At the HSE06 level, RbCsTe$_{2}$ (#26) (biaxial ε$_{∥}$ = -2%, (001) plane) shows a longest Rb–neighbour distance in the first coordination sphere of 4.167 Å.
According to LDA, Al$_{4}$PAs$_{3}$ (#25) (uniaxial strain ∥ [001]: -1.5%) has an average volume per atom of 21.7 Å³/atom.
According to PET-MAD-S 1.6 (machine-learned potential), SnGe$_{2}$Si$_{2}$ (#8) has an average volume per atom of 23.9 Å³/atom.
At the PET-OMat-S (machine-learned potential) level, InRbAsH (#156) (remark: without LO-TO splitting) shows a highest-frequency Γ mode without LO–TO splitting of 1354 cm⁻¹.